Calculated properties

crystal & symmetry & case & theory & remark & result \\
\hline
Cu₂S₂SeZr & C2/m & hole transport & HSE06 + SOC & - & absolute Seebeck coefficient S(T = 900 K) at doping level N = 1e+18 cm⁻³ 643 uV/K; absolute Seebeck coefficient S(T = 900 K) at doping level N = 1e+19 cm⁻³ 450 uV/K; absolute Seebeck coefficient S(T = 900 K) at doping level N = 1e+20 cm⁻³ 265 uV/K; absolute Seebeck coefficient S(T = 900 K) at doping level N = 1e+21 cm⁻³ 124 uV/K \\
BaGaLaO₄ & P2₁2₁2₁ & hole transport & HSE06 + SOC & - & absolute Seebeck coefficient S(T = 900 K) at doping level N = 1e+18 cm⁻³ 815 uV/K; absolute Seebeck coefficient S(T = 900 K) at doping level N = 1e+19 cm⁻³ 617 uV/K; absolute Seebeck coefficient S(T = 900 K) at doping level N = 1e+20 cm⁻³ 419 uV/K; absolute Seebeck coefficient S(T = 900 K) at doping level N = 1e+21 cm⁻³ 226 uV/K \\
LaInTeO6 & P312 & holes & r²SCAN + SOC & - & absolute Seebeck coefficient S(T = 900 K) at doping level N = 1e+18 cm⁻³ 873 uV/K; absolute Seebeck coefficient S(T = 900 K) at doping level N = 1e+19 cm⁻³ 674 uV/K; absolute Seebeck coefficient S(T = 900 K) at doping level N = 1e+20 cm⁻³ 476 uV/K; absolute Seebeck coefficient S(T = 900 K) at doping level N = 1e+21 cm⁻³ 278 uV/K \\
CsNbN2 & Fd-3m & holes & r²SCAN + SOC & - & absolute Seebeck coefficient S(T = 900 K) at doping level N = 1e+18 cm⁻³ 740 uV/K; absolute Seebeck coefficient S(T = 900 K) at doping level N = 1e+19 cm⁻³ 542 uV/K; absolute Seebeck coefficient S(T = 900 K) at doping level N = 1e+20 cm⁻³ 343 uV/K; absolute Seebeck coefficient S(T = 900 K) at doping level N = 1e+21 cm⁻³ 148 uV/K \\
CaH₄N₂ & P2₁/c & hole transport & r²SCAN + SOC & - & absolute Seebeck coefficient S(T = 900 K) at doping level N = 1e+18 cm⁻³ 821 uV/K; absolute Seebeck coefficient S(T = 900 K) at doping level N = 1e+19 cm⁻³ 622 uV/K; absolute Seebeck coefficient S(T = 900 K) at doping level N = 1e+20 cm⁻³ 424 uV/K; absolute Seebeck coefficient S(T = 900 K) at doping level N = 1e+21 cm⁻³ 226 uV/K \\
H₆Mg₂Os & Fm3̄m & n-type carriers & HSE06 + SOC & - & absolute Seebeck coefficient S(T = 900 K) at doping level N = 1e+18 cm⁻³ -759 uV/K; absolute Seebeck coefficient S(T = 900 K) at doping level N = 1e+19 cm⁻³ -561 uV/K; absolute Seebeck coefficient S(T = 900 K) at doping level N = 1e+20 cm⁻³ -364 uV/K; absolute Seebeck coefficient S(T = 900 K) at doping level N = 1e+21 cm⁻³ -181 uV/K \\
SrSnGeO5 & C2/c & electrons & HSE06 + SOC & - & absolute Seebeck coefficient S(T = 900 K) at doping level N = 1e+18 cm⁻³ -501 uV/K; absolute Seebeck coefficient S(T = 900 K) at doping level N = 1e+19 cm⁻³ -306 uV/K; absolute Seebeck coefficient S(T = 900 K) at doping level N = 1e+20 cm⁻³ -130 uV/K \\
B2 RuTi & - & n-type carriers & r²SCAN + SOC & The undoped crystal's own electrons and holes change the coefficient by 10 μV/K or more up to 10²¹ per cm³ at 300 K, up to 10²¹ at 600 K and up to 10²¹ at 900 K, and the second set's often at heavier doping and lower temperature too. Those values, of which some even have their sign reversed, hang on the overlap, and on giving electrons and holes the same relaxation time. HSE06 gives these bands no gap & absolute Seebeck coefficient S(T = 900 K) at doping level N = 1e+18 cm⁻³ 10 uV/K; absolute Seebeck coefficient S(T = 900 K) at doping level N = 1e+19 cm⁻³ 10 uV/K; absolute Seebeck coefficient S(T = 900 K) at doping level N = 1e+20 cm⁻³ 10 uV/K; absolute Seebeck coefficient S(T = 900 K) at doping level N = 1e+21 cm⁻³ 9 uV/K \\